{"compound": "zinc-blende GaP", "system": "Ga antisite on the P site (GaP), spin-polarized, total moment 3 μB at charge state +1 and 2 μB at charge state 0", "method": "DD-r2SCAN", "remark": "the spin is unsure; such values missed their lab check", "lattice relaxation energy in charge state +1, starting from the relaxed structure of charge state 0 [eV]": 0.27, "Huang–Rhys factor in charge state +1, starting from the geometry of charge state 0": 13, "ħΩ (charge +1, +1/0 configuration coordinate) [meV]": 19, "lattice relaxation energy in charge state 0, starting from the relaxed structure of charge state +1 [eV]": 0.31, "Huang–Rhys factor in charge state 0, starting from the geometry of charge state +1": 13, "ħΩ (charge 0, +1/0 configuration coordinate) [meV]": 23}
{"compound": "one Ar atom on free-standing monolayer 1H-WS2 with a vacancy of one W and three of its S neighbours (cut from the upper face)", "method": "transition-state theory on r2SCAN+rVV10", "remark": "not checked against measurements; the defect has reconstructed, with an atom moved to another site; rough, by a factor of ten or more; no tunnelling", "log10 of the crossing frequency in s⁻¹ through a single pore from the gas at 1 bar, 25 °C": -62.2, "log10 of the permeation rate prefactor (s⁻¹ per pore, from the gas phase at 1 bar, 25 °C)": 5.7, "log10 of the crossing frequency in s⁻¹ through a single pore from the gas at 1 bar, 400 °C": -24.2, "log10 of the permeation rate prefactor (s⁻¹ per pore, from the gas phase at 1 bar, 400 °C)": 5.9}
{"compound": "H-covered Ge(110)", "system": "neutral S atom on Ge's site, 1.36 nm² cell", "method": "r2SCAN+rVV10", "average S bond length to host neighbours, 4th atomic layer [Å]": 2.54, "average S–host bond length for S in the sixth atomic layer [Å]": 2.54, "mean host–S bond length for substitutional S in the top atomic layer, minus that site's H [Å]": 2.39}
{"compound": "step TaI* → Ta* + I* on the Si-terminated TaSi₂(101̄2) surface with a Si precoverage of 15.7 nm⁻²", "system": "1.53 nm² surface supercell", "method": "harmonic transition-state theory on RPBE//rev-vdW-DF2", "remark": "the surface itself rearranges; the layer rearranges into a lower form than its reference; an adsorbed state may be short-lived; counts from the reactant's rearranged layer; the top may be too high, as its layer is in a higher form than the reactant's; the layer is metastable", "log10 of the site-normalized backward rate constant in s⁻¹ at unit coverages, 300 °C": 11.9}
{"compound": "alpha-Al₂O₃", "system": "substitutional Mn on the Al site (MnAl), +1 charge state, S = 3/2, symmetry close to C3", "method": "PBEsol on HSE06 geometries", "total aluminum spin population [electrons]": 0.04, "total manganese spin population [electrons]": 2.70, "total oxygen spin population [electrons]": 0.26}
{"compound": "heavily O-doped 4H-SiC (P6_3mc) with 2.78% substitution on the Si sublattice (1.3×10²¹ cm⁻³)", "system": "periodic dopant array (neutral), hexagonal site, first shell 4 C, lattice not relaxed for doping (undoped r2SCAN), Cs point group at the site, without SOC", "method": "r2SCAN meta-GGA", "remark": "not checked against measurements; another form is close in energy, and other methods may prefer it", "VBM shift upon doping, with host-core alignment [eV]": 0.057, "unfolded weight at the valence band edge Ev [%]": 82, "projection of the VBM state onto O [%]": 7.0, "spin splitting at the top of the valence band (E_minority − E_majority) [eV]": 0.043, "shift of the conduction band minimum on doping, referenced to the host atomic cores [eV]": 0.172, "Bloch spectral weight of the CB edge [%]": 89}
{"compound": "BN", "space_group": "F-43m", "system": "Br on N's site", "method": "r2SCAN meta-GGA", "shortest Br–B bond length, q = +1 [Å]": 1.88, "Δr(Br) from the lattice site, q = +1 [Å]": 0.06, "shortest Br–B bond length, q = 0 [Å]": 1.89, "Δr(Br) from the lattice site, q = 0 [Å]": 0.08, "shortest Br–B bond length, q = -1 [Å]": 1.86, "Δr(Br) from the lattice site, q = -1 [Å]": 0.05}
{"compound": "indium zinc oxide (amorphous, 2 In per 1 Zn)", "system": "Zn atom (bonded to 4 O; 2.60 Å from the defect) at interstitial H (charge +1; as a hydroxyl; nearest metals Zn at 2.4 Å, Zn at 2.6 Å, In at 2.7 Å, In at 2.9 Å and In at 2.9 Å)", "method": "r2SCAN meta-GGA", "remark": "such values missed their lab check; a learned potential made the glass; the sign means little, as η is near 1", "C_Q(⁶⁷Zn) [MHz]": 27.2, "quadrupolar asymmetry parameter ηQ": 0.95}
{"compound": "CH₃CC* dissociation to CH₂CC* + H* on the HfN(100) surface exposing both Hf and N", "method": "rev-vdW-DF2", "stretched C-H bond length in the TS geometry (bond breaking) [Å]": 1.54, "magnitude of the imaginary frequency at the transition state in the rigid-slab approximation [cm^-1]": 891, "net QTAIM charge on the adsorbate in the transition state [e]": -1.23, "zero-point energy correction to the forward activation energy [eV]": -0.14}
{"compound": "gallium zinc oxide (amorphous, 2 Ga per 1 Zn)", "system": "Ga atom (neighbours O at 1.81, 1.83, 1.84 and 1.89 Å; nearest metal Ga at 3.01 Å; 4.98 Å from the defect) at an O vacancy holding one H (charge 0; as H on metal; the missing O was bonded to 2 Ga and 1 Zn; nearest metals Ga at 1.7 Å, Ga at 1.9 Å, Zn at 2.0 Å, Zn at 3.1 Å and Ga at 3.3 Å)", "method": "r2SCAN meta-GGA", "remark": "a learned potential made the glass; it may ionize in a larger cell; this form is never the stable one in HSE06", "integrated s spin density within the atom's PAW sphere [electrons]": 0.009, "p-orbital spin population in the atom's PAW sphere [electrons]": 0.005, "on-site d spin population (PAW sphere) [electrons]": 0.001}
{"compound": "clean Cu(100)", "system": "ordered monolayer of the alcohol C8H18O (R-OH → RO* + ½ H2, R = octyl), molecular coverage 3.94 nm⁻², 1 per periodic cell", "method": "rev-vdW-DF2", "remark": "not checked against measurements", "monolayer formation energy per molecule from the uncoated substrate and the vapor (negative values favorable) [eV]": -1.00, "ΔE_rxn per unit area (vs uncoated surface + gas, negative if exothermic) [eV/nm²]": -4.0, "bare-substrate work function [eV]": 4.82}
{"compound": "gallium zinc oxide (amorphous, 1 Ga per 5 Zn)", "system": "O atom (bonded to 4 Zn; 2.83 Å from the defect) at interstitial H (charge -1; as H on metal; nearest metals Zn at 1.6 Å, Zn at 1.8 Å, Zn at 3.0 Å, Zn at 3.0 Å and Zn at 3.2 Å)", "method": "HSE06 on r2SCAN geometries", "remark": "such values missed their lab check; a learned potential made the glass; usually not the lowest form at this charge", "¹⁷O NMR quadrupolar coupling parameter C_Q [MHz]": -2.12}
{"compound": "rutile SnO₂", "space_group": "P4₂/mnm", "system": "substitutional Ir on the Sn site (IrSn), charge +2, spin 1/2, about D2h symmetry, nucleus: Sn with 6 O at 2.05 to 2.12 Å, 3.22 Å from the atom with the most spin, mean of 2 alike", "method": "HSE06 hybrid DFT", "remark": "the isotropic part lacks core polarization", "¹¹⁹Sn isotropic hyperfine parameter [MHz]": 92.6, "anisotropic part (A∥ − a)/2 of the ¹¹⁹Sn hyperfine interaction [MHz]": -1.10}
{"compound": "reaction MoHCp2* → MoH(Cp)* + (Cp)* on Si-terminated Mo5Si3(110)", "method": "r2SCAN+rVV10//rev-vdW-DF2", "remark": "the same calculation in rev-vdW-DF2 missed its lab check; the barrier may be far too high, as the path may not begin at the reactant's lowest pose", "activation energy from the adsorbed reactant [eV]": 0.54}
{"compound": "ZB GaAs", "system": "Ag at an interstitial site (Agᵢ), most stable configuration on the diffusion path", "method": "r2SCAN meta-GGA", "remark": "a rival form or path lies close; this method missed its lab check", "relaxation volume in charge state +1 with the Fermi level at the valence band maximum [Å³]": 18.3, "V_rel (q = +1, EF = CBM) [Å³]": 36.0}
{"compound": "regular Si-Si bond near the SiO₂/Si₀.₅Ge₀.₅(001) interface with Si₀.₅Ge₀.₅ strained to Si", "system": "1.6 Å into the Si0.5Ge0.5 from interface 1, total charge 0, reaction: Si-Si + NH3 → Si-NH2 + H-Si", "method": "r2SCAN + harmonic transition-state theory", "remark": "one path at one site in one model; an end point may not be fully relaxed; the start differs between HSE06 and r2SCAN; only H's modes are counted; no tunnelling; not checked against measurements", "factor by which the forward reaction is faster with hydrogen than with deuterium at 125 °C": 4.5, "factor by which the forward reaction is faster with hydrogen than with deuterium at 400 °C": 2.6}